Crystal; Space group; Method; Result
CuLiP₆Si₄; No. 8; GGA-PBEsol; "modulus of rigidity (Hill average) 44.44 GPa; VRH Young's modulus 113.7 GPa; highest Γ-point phonon frequency of the simulation cell 520.0 1/cm; energy relative to the composition-weighted average of CuSi₂P₃ and LiSi₂P₃ in their Imm2 forms 5.455 meV/atom; ν_VRH 0.279; longitudinal wave speed c_L in a polycrystal 7.179 km s⁻¹"
Co₂Ga₅La; No. 71; SevenNet-l3i5 (machine-learned potential); "modulus of rigidity (Hill average) 25.39 GPa; VRH Young's modulus 70.10 GPa; ν_VRH 0.380; longitudinal wave speed c_L in a polycrystal 4.228 km s⁻¹; S-wave velocity of the polycrystalline material 1.857 km s⁻¹; Debye characteristic temperature from elastic data 242.4 K"